Calculated properties

the reaction Ru(CH2CHCHCH2)(PhEt)* → Ru(PhEt)* + CH2CHCHCH2* on Ru(0001) precovered with 0.6 PhEt per nm², 1.59 nm² cell, PhEt: ethylbenzene
functional: rev-vdW-DF2
remark: this method missed its lab check on clean surfaces' barriers; DFT didn't follow the whole path
activation barrier from the adsorbed reactant: 0.52 eV
energy of the transition state relative to the gas-phase reactant: -2.27 eV
energy of the transition state less that on the clean surface, both relative to the gas: 0.60 eV

AlO* → Al* + O* on Mo(321)
functional: optB88-vdW//rev-vdW-DF2
remark: the same calculation in rev-vdW-DF2 missed its lab check
activation barrier from the adsorbed reactant: 0.80 eV

dissociation of adsorbed SiBrN(CH3)2 into SiN(CH3)2* and Br* on Si-terminated Mo3Si(110)
functional: rev-vdW-DF2
remark: this method missed its lab check
activation barrier from the adsorbed reactant: 0.43 eV

the reaction cyclo[CH(SiCl2)CHCHCHCH]* → cyclo[CH(SiCl)CHCHCHCH]* + Cl* on Si-terminated C54-TiSi2(111)
functional: rev-vdW-DF2
remark: this method missed its lab check
activation barrier from the adsorbed reactant: 0.15 eV

reaction TaH(Cp)* → Ta(Cp)* + H* on N-terminated ε-TaN(10-11)
functional: rev-vdW-DF2
remark: this method missed its lab check
activation barrier from the adsorbed reactant: 0.56 eV

the reaction Ti(C2H5)Cl3* → TiCl3* + C2H5* on Al-terminated γ-TiAl(110)
functional: r2SCAN+rVV10//rev-vdW-DF2
remark: the same calculation in rev-vdW-DF2 missed its lab check; the slab's lower magnetic state isn't used
activation barrier from the adsorbed reactant: 0.72 eV

reaction ScCp2Cl* → ScCp2* + Cl* on Al/Sc-terminated Al3Sc(111)
functional: optB88-vdW//rev-vdW-DF2
remark: the same calculation in rev-vdW-DF2 missed its lab check
activation barrier from the adsorbed reactant: 0.29 eV
energy of the transition state relative to the gas-phase reactant: -1.22 eV

the reaction Al(CH3CH(CH2)CH3)F2* → Al(CH3CH(CH2)CH3)F* + F* on Al-terminated Al3Ta(110)
functional: optB88-vdW//rev-vdW-DF2
remark: the same calculation in rev-vdW-DF2 missed its lab check
activation barrier from the adsorbed reactant: 0.76 eV
energy of the transition state relative to the gas-phase reactant: -1.54 eV

the reaction SiF4* → SiF3* + F* on Ir(211)
functional: rev-vdW-DF2
remark: this method missed its lab check
activation barrier from the adsorbed reactant: 0.72 eV
energy of the transition state relative to the gas-phase reactant: 0.48 eV

CCHCHCO* → CCCHCO* + H* on W(110)
functional: rev-vdW-DF2
remark: this method missed its lab check
activation barrier from the adsorbed reactant: 1.19 eV

the reaction PF2O* → PFO* + F* on Rh(211)
functional: rev-vdW-DF2
remark: this method missed its lab check
activation barrier from the adsorbed reactant: 0.83 eV

CH3CH(C)NC(CH3)NCH(CH)CH3(a) → CH3CH(CH)NC(CH3)N(a) + CH3CHC(a) on the cobalt (0001) surface
functional: r2SCAN+rVV10//rev-vdW-DF2
remark: the same calculation in rev-vdW-DF2 missed its lab check; its magnetic state may differ from rev-vdW-DF2's
activation barrier from the adsorbed reactant: 0.26 eV

surface decomposition of MoOI2* to MoI2* + O* on the Si termination of tetragonal-phase MoSi2(112)
functional: rev-vdW-DF2
remark: this method missed its lab check
activation barrier from the adsorbed reactant: 0.33 eV

dissociation of adsorbed CH2CCH into adsorbed CH2CC and H on Mo/N-terminated β-Mo2N(001)
functional: r2SCAN+rVV10//rev-vdW-DF2
remark: the same calculation in rev-vdW-DF2 missed its lab check; the program warned about an electronic state
activation barrier from the adsorbed reactant: 0.24 eV

CH3NH* → CH3N* + H* on Cu(111)
functional: r2SCAN+rVV10//rev-vdW-DF2
remark: the same calculation in rev-vdW-DF2 missed its lab check
activation barrier from the adsorbed reactant: 1.29 eV

dissociation of adsorbed CHOH into COH* and H* on Al-terminated RuAl(100)
functional: rev-vdW-DF2
remark: this method missed its lab check
activation barrier from the adsorbed reactant: 1.09 eV

decomposition step of surface-bound cyclic CCCHCHCH to cyclic CCCCHCH plus adsorbed H on Al/Ir-terminated IrAl(110)
functional: RPBE//rev-vdW-DF2
activation barrier from the adsorbed reactant: 1.93 eV

reaction CH3C(O)CHCCH2* → CH3CO* + CH2CCH* on Si-terminated IrSi(011) (axes b < a < c)
functional: optB88-vdW//rev-vdW-DF2
remark: the same calculation in rev-vdW-DF2 missed its lab check
activation barrier from the adsorbed reactant: 1.00 eV
energy of the transition state relative to the gas-phase reactant: -1.86 eV

Hf(NH2)Br* → Hf(NH2)* + Br* on Hf/N-terminated HfN(100)
functional: rev-vdW-DF2
remark: this method missed its lab check; the program warned about an electronic state; the top lies below the separated reactants or products
activation barrier from the adsorbed reactant: 0.96 eV

SiH* → H* + Si* on Ni(111)
functional: optB88-vdW//rev-vdW-DF2
remark: the same calculation in rev-vdW-DF2 missed its lab check; the saddle is mainly another motion than the bond's breaking
activation barrier from the adsorbed reactant: 0.59 eV

the reaction Pt(acac)2* → Pt(acac)* + acac* on Si-terminated PtSi(011) (axes b < a < c), acac: acetylacetonate
functional: r2SCAN+rVV10//rev-vdW-DF2
remark: the same calculation in rev-vdW-DF2 missed its lab check; DFT didn't follow the whole path
activation barrier from the adsorbed reactant: 0.18 eV
energy of the transition state relative to the gas-phase reactant: -2.43 eV

*CH3CH(CH3)NCHCNC(CH2)CH3 → *CH3CH(CH3)NCHC + *CH3C(CH2)N on the Si-terminated (111) facet of NiSi2
functional: RPBE//rev-vdW-DF2
activation barrier from the adsorbed reactant: 1.05 eV